DFT results

When the PdCu3(100) surface in I4/mmm, tetragonal (9.2 Å slab) is calculated with DFT-PBEsol, the surface energy per unit area is 1.84 J/m^2.